Simulation summary

formula	symmetry	system	method	remark	result
V3Ti	P4/nmm	(100) surface plane, 6.0 Å film	PBEsol	-	DOS within ~0.2 eV of E_F 1.650 states/eV per atom
Nb5W4Mo	P4/mmm	(110) surface, 4.5 Å film	PBEsol	doubtful	DOS within ~0.2 eV of E_F 1.488 states/eV per atom
CoFe6	R-3m	(0001) surface plane, 11.3 Å film	r2SCAN	-	DOS within ~0.2 eV of E_F 0.573 states/eV per atom; spin polarisation in the vicinity of the Fermi level -60.62 %; maximum local spin moment 3.057 μB
trigonal BaSi2	-	-	r2SCAN	-	DOS within ~0.2 eV of E_F 0.277 states/eV per atom; ⟨v_F⟩ 5.694 10⁵ m/s
Ta5Se2	I4/mmm	two-dimensional structure, 2 layers	OFR2	-	DOS within ~0.2 eV of E_F 0.653 states/eV per atom
YCo2Ge2	P4/nmm	(100) surface, 8.0 Å film	r2SCAN	-	DOS within ~0.2 eV of E_F 0.642 states/eV per atom
Cd2Cu9Ca	-	slab model of the (100) surface, about 8 Å thick, with Zn for the outermost Cd	SG4	doubtful	DOS within ~0.2 eV of E_F 0.331 states/eV per atom
Ta2CN	Cmc2_1	(110) surface plane, 12.4 Å film	r2SCAN+SOC	-	DOS within ~0.2 eV of E_F 0.433 states/eV per atom
Fe2Sb3	R-3c	(10-11) surface plane, 5.2 Å film	HISS	-	DOS within ~0.2 eV of E_F 0.243 states/eV per atom; spin polarisation in the vicinity of the Fermi level 56.94 %; maximum local spin moment 3.057 μB
GaFeV2	Ama2	(110) surface plane, 9.3 Å film	PBEsol	-	DOS within ~0.2 eV of E_F 1.014 states/eV per atom
Nb2CSb	R-3m	(11-20) surface plane, 6.5 Å film	HSE06	-	DOS within ~0.2 eV of E_F 0.534 states/eV per atom
In3Ag	P-6m2	(11-20) surface plane, 9.7 Å film	SCAN+rVV10	doubtful	DOS within ~0.2 eV of E_F 0.297 states/eV per atom